At the LAK + Landauer transport level, S at the Σ3 (112)[1-10] symmetric tilt grain boundary (coherent twin) in bcc Mo (substituting for Mo, 1.37 solute atoms per nm²) (remark: the same calculation in r2SCAN missed its lab check on pure metals' clean boundaries; may not be converged) shows a RA_doped − RA_clean of 0.138 fΩ m², an ASR (area-specific resistance) of 0.815 fΩ m², a 1 − T̄ (T̄ = mean electron transmission probability) of 48.4 % and a specific Landauer conductance (per unit area) of 0.5945 ×10¹⁵ S/m². At the PBEsol + Landauer transport level, the Σ75 52.2° asymmetric (3 -4 0)/(2 -11 10) GB in fcc Rh with segregated C (lowest arrangement found, 3.69 solute atoms per nm²) (remark: the same calculation in r2SCAN missed its lab check on pure metals' clean boundaries) shows a RA_doped − RA_clean of 0.059 fΩ m², an ASR (area-specific resistance) of 0.483 fΩ m², an average probability that an electron coming from the (3 -4 0) grain is reflected of 53.0 %, an average probability that an electron coming from the (2 -11 10) grain is reflected of 52.5 % and a specific Landauer conductance (per unit area) of 1.093 ×10¹⁵ S/m².